Simulation summary

r2SCAN meta-GGA gives PtNd$_2$BaO$_5$ (space group P4/mbm, tetragonal) a mean Bader charge on barium atoms of 1.55 e, a mean Bader charge on neodymium atoms of 2.15 e, a mean Bader charge on platinum atoms of 0.69 e and a mean Bader charge on oxygen atoms of -1.31 e.
r2SCAN meta-GGA gives SnPt$_2$Sb (space group P$\bar{6}$m2, hexagonal) a mean Bader charge on platinum atoms of -0.81 e, a mean Bader charge on tin atoms of 0.95 e and a mean Bader charge on antimony atoms of 0.68 e.
r2SCAN meta-GGA gives PtRhNiW (space group I$\bar{4}$m2, tetragonal) a mean Bader charge on tungsten atoms of 1.18 e, a mean Bader charge on nickel atoms of 0.01 e, a mean Bader charge on rhodium atoms of -0.36 e and a mean Bader charge on platinum atoms of -0.82 e.
r2SCAN meta-GGA predicts that CuPt$_9$Pd$_2$ (space group P4/mmm, tetragonal) has a mean Bader charge on palladium atoms of 0.19 e, a mean Bader charge on platinum atoms of -0.10 e and a mean Bader charge on copper atoms of 0.50 e.
r2SCAN meta-GGA gives BiHP$_4$O$_{12}$ (space group P$\bar{1}$, triclinic) a mean Bader charge on bismuth atoms of 2.26 e, a mean Bader charge on hydrogen atoms of 0.68 e, a mean Bader charge on phosphorus atoms of 3.88 e and a mean Bader charge on oxygen atoms of -1.54 e.
r2SCAN meta-GGA predicts that Co$_3$V$_4$Zr$_2$C$_3$ (space group C2/c, monoclinic) has a mean Bader charge on zirconium atoms of 1.70 e, a mean Bader charge on vanadium atoms of 1.19 e, a mean Bader charge on cobalt atoms of -0.90 e and a mean Bader charge on carbon atoms of -1.82 e.
r2SCAN+rVV10 gives LiBi2Cl7 (space group P-1) a mean Bader charge on lithium atoms of 0.92 e, a mean Bader charge on bismuth atoms of 1.77 e and a mean Bader charge on chlorine atoms of -0.64 e.
r2SCAN meta-GGA gives Nb$_3$RhS$_6$ (space group P6$_3$22, hexagonal) a mean Bader charge on rhodium atoms of 0.52 e, a mean Bader charge on niobium atoms of 1.57 e and a mean Bader charge on sulfur atoms of -0.87 e.
r2SCAN meta-GGA gives DyNiAl₂ (space group Cmcm, no. 63) a mean Bader charge on dysprosium atoms of 1.45 e, a mean Bader charge on nickel atoms of -3.12 e and a mean Bader charge on aluminum atoms of 0.84 e.
r2SCAN meta-GGA predicts that SnSr$_2$ (space group Pnma, orthorhombic) has a mean Bader charge on strontium atoms of 1.28 e and a mean Bader charge on tin atoms of -2.56 e.
r2SCAN meta-GGA gives HgAu$_2$Cs$_2$ (space group C2/c, monoclinic) a mean Bader charge on cesium atoms of 0.75 e, a mean Bader charge on gold atoms of -0.64 e and a mean Bader charge on mercury atoms of -0.22 e.
r2SCAN meta-GGA gives Au$_3$Zr$_2$ (space group I4/mmm, tetragonal) a mean Bader charge on zirconium atoms of 1.70 e and a mean Bader charge on gold atoms of -1.13 e.
r2SCAN meta-GGA predicts that Pt$_2$IrNb$_3$ (space group P4/mmm, tetragonal) has a mean Bader charge on niobium atoms of 1.16 e, a mean Bader charge on iridium atoms of -1.22 e and a mean Bader charge on platinum atoms of -1.12 e.
r2SCAN meta-GGA predicts that Sn$_5$Ag (space group Cmmm, orthorhombic) has a mean Bader charge on silver atoms of -0.16 e and a mean Bader charge on tin atoms of 0.03 e.
r2SCAN meta-GGA predicts that SrTeO$_3$ (space group P2$_1$/c, monoclinic) has a mean Bader charge on strontium atoms of 1.66 e, a mean Bader charge on tellurium atoms of 2.25 e and a mean Bader charge on oxygen atoms of -1.30 e.
r2SCAN meta-GGA predicts that AlAuCuZr (space group P$\bar{6}$m2, hexagonal) has a mean Bader charge on zirconium atoms of 1.68 e, a mean Bader charge on copper atoms of -1.00 e, a mean Bader charge on gold atoms of -2.06 e and a mean Bader charge on aluminum atoms of 1.38 e.
r2SCAN+rVV10 gives MgSbSe$_2$Br (space group C2/m, monoclinic) a mean Bader charge on magnesium atoms of 1.69 e, a mean Bader charge on antimony atoms of 1.08 e, a mean Bader charge on selenium atoms of -0.97 e and a mean Bader charge on bromine atoms of -0.82 e.
r2SCAN meta-GGA predicts that Ca5PtAg2 (space group Pbam) has a mean Bader charge on calcium atoms of 1.29 e, a mean Bader charge on platinum atoms of -2.57 e and a mean Bader charge on silver atoms of -1.93 e.
r2SCAN meta-GGA gives GaV$_5$B$_2$ (space group I4/mcm, tetragonal) a mean Bader charge on vanadium atoms of 0.87 e, a mean Bader charge on gallium atoms of -1.41 e and a mean Bader charge on boron atoms of -1.46 e.
r2SCAN+U+rVV10 predicts that Fe$_2$AgCsBr$_8$ (space group P$\bar{3}$, trigonal) has a mean Bader charge on cesium atoms of 0.87 e, a mean Bader charge on silver atoms of 0.57 e, a mean Bader charge on iron atoms of 1.40 e and a mean Bader charge on bromine atoms of -0.53 e.
r2SCAN meta-GGA predicts that RuCdAc$_2$O$_6$ (space group P2$_1$/c, monoclinic) has a mean Bader charge on cadmium atoms of 1.29 e, a mean Bader charge on actinium atoms of 2.28 e, a mean Bader charge on ruthenium atoms of 1.80 e and a mean Bader charge on oxygen atoms of -1.28 e.
r2SCAN meta-GGA gives Zn$_5$Rh$_7$B$_3$ (space group Pmma, orthorhombic) a mean Bader charge on rhodium atoms of -0.39 e, a mean Bader charge on zinc atoms of 0.48 e and a mean Bader charge on boron atoms of 0.13 e.
r2SCAN meta-GGA gives Hf$_3$C$_2$ (space group Fddd, orthorhombic) a mean Bader charge on hafnium atoms of 1.51 e and a mean Bader charge on carbon atoms of -2.27 e.
r2SCAN+rVV10 gives Cs6AuBr3F2 (space group C2/m) a mean Bader charge on cesium atoms of 0.84 e, a mean Bader charge on gold atoms of -0.76 e, a mean Bader charge on bromine atoms of -0.82 e and a mean Bader charge on fluorine atoms of -0.89 e.